When N on O's site in amorphous InGaZnO4 (cooled at 270 K/ps) (at an O site originally bonded to Ga at 1.90 Å, Ga at 2.04 Å, In at 2.12 Å, In at 2.30 Å) is calculated with HSE06 (relaxed in HSE06) (remark: a learned potential made the glass; not checked against measurements, and a related check on crystals missed; one site in one model), the transition level below conduction band (+1/0) is 0.26 eV, the transition level below conduction band (0/-1) is 0.95 eV, the transition level above valence band (+1/-1) is 2.05 eV, the transition level above valence band (+1/0) is 2.40 eV and the transition level above valence band (0/-1) is 1.70 eV.
When an O atom (bonded to 1 In, 1 Ga and 1 Zn at 1.78 to 2.13 Å) in non-crystalline In–Ga–Zn oxide with [In]:[Ga]:[Zn] = 2:1:1 (quenched structure 7, no defects) is calculated with DFT (r2SCAN) (remark: such values missed their lab check; a learned potential made the glass), the quadrupole coupling C_Q of ¹⁷O is 3.71 MHz and the field-gradient asymmetry η is 0.52.
When a surface Zr atom (bonded to 6 O, and to Cl of the adsorbate; 1.6 Å below the adsorbate-free surface's top heavy atom) beside the adsorbed product of the step O-HfCl3* + H2O → O-HfCl2(OH)* + HCl (earlier: HfCl4 binds at O-H and loses Cl as HCl) on monoclinic ZrO₂(1̄11) hydroxylated to 4.5 bridged OH groups/nm² (adsorption density 0.75 nm⁻²) is calculated with PBEsol ΔSCF on r2SCAN+rVV10 geometries (remark: its lab check passed, but had no case like this; the product may have lower forms; less sure for a transition metal in a compound), the core-level Zr 3d5/2 binding-energy shift (relative to the substrate's own line) is -0.15 eV.
When the reaction Mo(CO)6 → Mo(CO)5* + CO at a full inhibitor layer of ethanol (bound by EtOH + OH* → C2H5O* + H2O; 5.4 per nm²) on a-Al₂O₃ (7.2 OH/nm²) (supercell area 1.11 nm², p_gas = 10 Pa) is calculated with transition-state theory on ωB97M-V//r2SCAN+rVV10 (remark: not checked against measurements; a higher saddle may lie on the way; a surface atom is drawn up, over an unknown barrier; an unconfirmed saddle; one patch of a glass that a learned potential made; the slab has a lower form; with estimated vibrations), the log10 of the net rate per site in s⁻¹, ignoring competing reactions (150 °C) is -27.1, the log10 of the net rate per site in s⁻¹, ignoring competing reactions (250 °C) is -22.0 and the log10 of the net rate per site in s⁻¹, ignoring competing reactions (350 °C) is -18.5.
We ran optB88-vdW//rev-vdW-DF2 on the reaction CHOH* → COH* + H* on W(110) (remark: the same calculation in rev-vdW-DF2 missed its lab check) and found that its activation barrier from the adsorbed reactant is 0.24 eV.
We ran DD-RSH-CAM on interstitial Au in bixbyite In2O3 in Ia-3 and found that its distance from the Au atom to its nearest neighbour, O (charge +5) is 1.99 Å, its distance from the Au atom to its nearest neighbour, O (charge +4) is 2.00 Å, its distance from the Au atom to its nearest neighbour, O (charge +3) is 2.00 Å, its distance from the Au atom to its nearest neighbour, O (charge +2) is 2.00 Å and its distance from the Au atom to its nearest neighbour, O (charge +1) is 2.00 Å.
When the N₂ interstitial in amorphous Ga-Zn oxide with a cation ratio of Ga:Zn = 2:1 (at a site beside a void where it rests at charge 0 as an N2 molecule, with N bonded to Zn at 2.32 Å, and N bonded to Zn at 2.35 Å, Zn at 2.45 Å, Fermi level at the conduction band minimum, against N2 gas) is calculated with DD-PBE0 (remark: a learned potential made the glass; not checked against measurements; without dispersion; one site in one model; includes a lasting rearrangement of the glass), the formation energy (charge 0) is 1.29 eV.
We ran r2SCAN+rVV10 on a polar orthorhombic Hf₀.₅Zr₀.₅O₂(001) thin film (space group Pca2_1) with silicon-terminated MoSi₂(001) top and bottom electrodes shorted together (8 cation planes thick, ordered alloy, tetragonal MoSi2 strained to fit the film, abrupt single-domain model, polarization counted from cubic fluorite, polarized from bottom to top, with one O moved from the film's outermost layer into the electrode at the bottom interface, one per 53 Å², neutral cell, planes counted from the interface that the polarization points away from) (remark: not checked against measurements) and found that its mean cation Bader charge in cation plane 7 is 2.66 e and its mean cation Bader charge in cation plane 8 is 2.39 e.
We ran a collision-limit estimate on ωB97M-V//PBE0-D3(BJ) on the gas-phase reaction [Ga(NHtBu)3]2 → 2 Ga(NHtBu)3 (remark: not checked against measurements) and found that its log10 of an upper bound on the high-pressure rate constant in s⁻¹ (200 °C) is 3.3, its log10 of an upper bound on the high-pressure rate constant in s⁻¹ (300 °C) is 6.6 and its log10 of an upper bound on the high-pressure rate constant in s⁻¹ (400 °C) is 9.0.
We ran LAK on r2SCAN geometries on an O atom (bonded to 3 In and 1 Zn; 2.51 Å from the defect) at interstitial H (charge -1; as H on metal; nearest metals Zn at 1.6 Å, In at 2.1 Å, In at 2.9 Å, In at 3.0 Å and In at 3.1 Å) in non-crystalline In–Ga–Zn oxide with [In]:[Ga]:[Zn] = 4:2:3 (remark: such values missed their lab check; a learned potential made the glass; usually not the lowest form at this charge) and found that its quadrupole coupling C_Q of ¹⁷O is -3.42 MHz.
When InCl₃ precursor or reactant on an unpassivated β-Ga₂O₃(010) surface (undissociated, 0.73 molecules/nm²) is calculated with rev-vdW-DF2//r2SCAN+rVV10 (remark: not checked against measurements; partly dissociated, with a bond stretched by over 18%; counts from the monomer, though the vapour can be largely dimers; the surface is metastable, as it has a lower form; a bond of the surface opens), the adsorption energy (negative if bound) is -3.27 eV.
We ran r2SCAN+rVV10 on the reaction Cl* + H* → HCl (ligand's removal by adsorbed hydrogen; following HCl → Cl* + H*) on bare Rh(111) (0.99 nm² cell) (remark: not checked against measurements; r2SCAN+rVV10's magnetism here may be an artefact) and found that its reaction energy (to the separated products) is 2.12 eV, its reaction energy (to the adsorbed products, before desorption) is 1.69 eV and its desorption energy of the gaseous product is 0.43 eV.